gas-phase dissociative ionization e⁻ + SbCl2(NMe2) → SbCl2 + NMe2⁺ + 2 e⁻
functional: PBE0-D3(BJ)//ωB97X-D3(BJ)
remark: not checked against measurements; a ground state's spin is unsure; the ion is taken intact, though it has a lower isomer
thermochemical threshold energy at 0 K: 10.97 eV

Al-doped Σ9 (221)[11̄0] symmetric tilt grain boundary in bcc Mo, substituting for Mo, 1.12 solute atoms per nm²
functional: LAK + Landauer transport
remark: the same calculation in r2SCAN missed its lab check on pure metals' clean boundaries; may not be converged
specific resistance added to the clean boundary's: -0.031 fΩ m²
specific resistance: 0.913 fΩ m²
mean electron reflection probability: 51.2 %
Landauer conductance per area: 0.5612 ×10¹⁵ S/m²

RP Ba₃Zr₂O₇, stress-free
functional: PBEsol
remark: not checked against measurements
energy relative to 2 perovskite BaZrO3 + 1 rock-salt BaO: -202.8 meV per formula unit

amorphous InGaZnO₄ with a low mass density of 4.75 g cm⁻³, O atom (bonded to 2 In, 1 Ga and 1 Zn; 2.56 Å from the defect) at interstitial H (charge +1; as a hydroxyl; nearest metals In at 2.5 Å, In at 2.5 Å, Zn at 2.6 Å, In at 2.7 Å and In at 2.7 Å)
functional: HSE06 on r²SCAN geometries
remark: such values missed their lab check; a learned potential made the glass
quadrupole coupling C_Q of ¹⁷O: 3.68 MHz

1L-GeSe in the SnS-type phase, at +2% biaxial strain, in a form with no polar shift, on the polar form's lattice
functional: r2SCAN
remark: not checked against measurements
energy relative to the polar form: 836.08 meV per 4-atom cell

zincblende GeSi, F interstitial
functional: r²SCAN with HSE06 band edges
remark: a lower state may be missing
transition level above valence band (+1/-1): 0.32 eV
transition level below conduction band (+1/-1): 0.78 eV

thermal ALD of CoAl on Al/Co-terminated CoAl(110) from Co(acac)3, then AlH3(N(CH3)3), doses: 10 Pa for 2 s then 100 Pa for 10 s, with 5 s purges, acac: acetylacetonate
functional: a mean-field microkinetic model on rev-vdW-DF2 (worse than guessing on published processes)
remark: this model missed its lab check; the model has no sink for the precursor's carbon, so any that stays limits growth; the cycles deposit an excess of the co-reactant's metal, with solid C favoured; the co-reactant alone keeps depositing its own metal
net Al growth per cycle (300 °C): 2e+06 atoms/nm²
net Co growth per cycle (300 °C): 0.047 atoms/nm²
net Al growth per cycle (400 °C): 1.1e+07 atoms/nm²
net Co growth per cycle (400 °C): 0.037 atoms/nm²

4H-SiC (P6₃mc), Ti-for-Si substitution complexed with the O interstitial, 4H polytype, charge 0, Cs symmetry, atom: the defect's O, with 1 C, 1 Si and 1 Ti as neighbours
functional: r2SCAN
remark: the structure may be metastable in r2SCAN
on-site force constant (stiffest axis, with all other atoms held): 61.5 eV/Å²
on-site force constant (middle axis, with all other atoms held): 23.1 eV/Å²
on-site force constant (softest axis, with all other atoms held): 3.80 eV/Å²

Be-doped tetragonal (P42/nmc) Hf₀.₅Zr₀.₅O₂ with Be on 9.38% of cation sites and compensating vacancies on 4.69% of O sites, stress-free, one quasi-random Zr15Hf14Be3O61 cell
functional: r2SCAN
remark: not checked against measurements; the tetragonal cell is distorted, and is tetragonal only on average
mean optical permittivity: 4.67

gaseous SiMe2I2, name: diiododimethylsilane
functional: ωB97M-V//ωB97X-D3(BJ)
I 5p share of the extra electron's orbital in the relaxed anion: 37 %
Si 3p share of the extra electron's orbital in the relaxed anion: 32 %
Si 3s share of the extra electron's orbital in the relaxed anion: 20 %
root-mean-square radius of the extra electron's orbital in the relaxed anion: 2.5 Å

F⁻-assisted hydrolysis of the Ge–Si bond in GeH₂(SiH₃)-SiH₃ (SiGe cluster model) in aqueous solution, 3 further explicit waters, etchant at 1 mol/L, direct path with no adduct
functional: B3LYP-D4/C-PCM
remark: this method missed its lab check; rough, as its top isn't a saddle; ωB97M-V's barriers for Ge and SiGe are far above those from measured etch rates
Gibbs energy rise at 25 °C (between the two points that set ωB97M-V's barrier): 183.2 kJ/mol

HfF₄ adsorbed on TiN(111) with a full monolayer of O at the next N lattice sites and 1/3 ML H bonded to the O, coverage 1.08 per nm², intact
functional: rev-vdW-DF2
remark: not checked against measurements; an idealized termination
adsorption energy (negative if bound): -1.57 eV

Si(110) surface with its remaining dangling bonds terminated by H, reaction GeCl4(g) → GeCl3* + Cl* (dissociative adsorption) at two bonded surface atoms (bare Si and bare Si), 1.25 nm² cell
functional: RPBE//r²SCAN+rVV10
remark: r2SCAN+rVV10 missed its lab check on barriers
activation barrier (from the adsorbed state): 0.24 eV
transition-state energy (relative to the separated reactants): 0.47 eV
reverse barrier: 2.22 eV
overall barrier (largest rise from any state to a later one): 0.47 eV

wurtzite-structure AlN containing 16.7 at.% magnesium and 16.7 at.% hafnium relative to total cations, (0001) film at +3% biaxial strain, one quasi-random Al32Mg8Hf8N48 cell
functional: r2SCAN
remark: the same calculation in r2SCAN+rVV10 missed its lab check
optical permittivity perpendicular to c: 4.80
optical permittivity along c: 5.08

polar orthorhombic (Pca21) ZrO2 with Fe on 12.5% of the cation sites and compensating vacancies on 3.12% of the O sites, stress-free, one quasi-random Zr28Fe4O62 cell
functional: PBEsol
remark: not checked against measurements
calculated band gap (counting any defect levels): 0.6 eV

reaction Ta(N(CH3)2)5(g) + 2 SiH3N(CH3)2(g) → TaSi2(s) + 2 CH3NCH2(g) + 5 HCN(g) + 13/2 H2(g) + 5 CH4(g)
functional: r²SCAN+rVV10//rev-vdW-DF2
remark: this method missed its lab check, putting depositions too far uphill
electronic reaction energy: 9.75 eV
reaction free energy with each gas at 1 bar (200 °C): -2.33 eV
reaction free energy with each gas at 1 bar (300 °C): -4.47 eV
reaction free energy with each gas at 1 bar (400 °C): -6.62 eV

one argon atom on defect-free free-standing single-layer hexagonal BN
functional: r²SCAN+rVV10
remark: bonds of the sheet break open
zero-point correction to the energy relative to the free gas (at the transition state for passing through): 0.040 eV

gas-phase oxidative addition Rh(C2H4)(acac) + SiH2Cl2 → Rh(SiH2Cl)(C2H4)(acac)Cl, acac: acetylacetonate
functional: transition-state theory with Eckart tunneling on r²SCAN-D4//ωB97X-D3(BJ)
remark: the same calculation in ωB97M-V missed its lab check on rates; in ωB97M-V at 300 °C it's limited by collisions, so only an upper bound; overstated, as the saddle lies below the reactants; may be far slower at low pressure
log10 of the rate constant in cm³ molecule⁻¹ s⁻¹ (100 °C, high-pressure limit): -9.6
log10 of the rate constant in cm³ molecule⁻¹ s⁻¹ (200 °C, high-pressure limit): -9.5
log10 of the rate constant in cm³ molecule⁻¹ s⁻¹ (300 °C, high-pressure limit): -9.5
log10 of the rate constant in cm³ molecule⁻¹ s⁻¹ (400 °C, high-pressure limit): -9.5

Cu native-oxide surrogate, Cu₂O(100) with 5.6 bridging OH per square nanometer, reaction Ru(EtCp)2 → C14H17Ru* + H* (by C-H scission; Ru(EtCp)2 = bis(ethylcyclopentadienyl)ruthenium) at a full inhibitor layer of aniline (bound by aniline + OH* → C6H6N* + H2O; 4.2 per nm²), 1.43 nm² cell, gas at 10 Pa
functional: transition-state theory on HSE06-D3(BJ)//r²SCAN+rVV10
remark: not checked against measurements; a surface atom is drawn up, over an unknown barrier; from a constrained structure, not a true saddle; the final products' energy is unknown; with estimated vibrations
log10 of the net rate per site in s⁻¹, ignoring competing reactions (150 °C): -37.4
log10 of the net rate per site in s⁻¹, ignoring competing reactions (250 °C): -30.3
log10 of the net rate per site in s⁻¹, ignoring competing reactions (350 °C): -25.5

single Ga atom on free-standing ML 1T-SnS₂ with a top-bottom S vacancy pair at the shortest possible separation
functional: r²SCAN+rVV10
remark: this method missed its lab check
binding energy (at its deepest site, against the free atom, positive if bound): 2.20 eV
energy relative to bulk Ga (at its deepest site): 0.84 eV
energy relative to an adatom on the pristine sheet (at its deepest site): 0.06 eV

reaction of MoCl₅ with HCOOH to form Mo(HCOO)Cl₄ and HCl in the gas phase
functional: ωB97X-D3(BJ) (ωB97X-V for some structures)
reaction entropy at 298 K and 1 bar: -29.0 J/(mol K)
zero-point contribution to the reaction enthalpy: -10.4 kJ/mol

hydroxylated monoclinic HfO2(-111), with 2.3 terminal OH and 2.3 bridging OH per nm², Hf atom (in H2HfO2; bonded to 2 O, and to 2 O of the surface) of the adsorbed product of the step O-H* + O-Hf(OH)3* → (O)2Hf(OH)2* + H2O (earlier: HfCl4 binds at O-H and loses Cl as HCl, then H2O replaces the grafted group's Cl with OH, releasing HCl (three times)), coverage 0.76 per nm²
functional: r²SCAN on r²SCAN+rVV10 geometries
remark: the product may have lower forms
Bader charge of Hf (ground state): 2.54 e
Bader charge of Hf (with the core hole, counting its charge): 2.70 e
adsorbate's gain of Bader electrons with the core hole (which overstates the charge transfer): 0.55

non-crystalline In–Ga–Zn oxide with [In]:[Ga]:[Zn] = 5:1:6, Zn atom (bonded to 4 O; 2.48 Å from the defect) at interstitial H (charge +1; as a hydroxyl; nearest metals Zn at 2.4 Å, Zn at 2.5 Å, In at 2.5 Å, Zn at 2.5 Å and Ga at 2.6 Å)
functional: r2SCAN
remark: not checked against measurements; a learned potential made the glass; without the cell's charged background, about 0.2 eV higher per unit of positive charge; with the core hole its sign may differ
initial-state Zn 1s binding-energy shift (relative to its element's mean in the defect-free film): 0.13 eV
initial-state Zn 1s binding-energy shift (relative to the same atom without the defect): 0.36 eV

lone iridium adatom on suspended monolayer 1H-MoSe₂ with one Mo vacancy and its entire first Se coordination shell of six atoms also vacant
functional: r²SCAN+rVV10
remark: this method missed its lab check; includes a lasting relaxation of the sheet; the empty opening is metastable
binding energy (at its deepest site, against the free atom, positive if bound): 8.55 eV
energy relative to bulk Ir (at its deepest site): -0.97 eV
energy relative to an adatom on the pristine sheet (at its deepest site): -5.65 eV